Formula	Space group	System	Method	Remark	Result
AgBiO<sub>2</sub>	#166	-	mBEEF	-	relative energy E<sub>rel</sub> (reference: C2/m structure) 39.59 meV per atom
K<sub>2</sub>YO<sub>6</sub>Cl	#225	-	SCAN+rVV10	-	calculated minimum direct band gap 1.388 eV
Al2Cu2SeSTe2	C2, no. 5	+3% axial strain in the [010] direction	r2SCAN	doubtful	average electronic part of the relative permittivity 7.601; mean long-wavelength refractive index 2.757
TiW<sub>3</sub>	#71	-	PBEsol	-	volume 15.6 Å^3/atom
HfSnS4	P3m1	+1.5% biaxial strain in the (0001) plane	GW (G0W0@HSE06)	-	calculated minimum direct band gap 3.012 eV
CuAlO2	Pna21	-	LDA	doubtful: it includes the strain energy of another functional's geometry	formation energy from the elements -2.18 eV per atom
Li3WO3F3	R3	-	r2SCAN	-	average electronic part of the relative permittivity 2.759; mean long-wavelength refractive index 1.661; linear birefringence (e-ray index minus o-ray index) -0.117
CsRbAuBi	Ama2	-	GW (G0W0@r2SCAN)	-	calculated band-gap energy 1.62 eV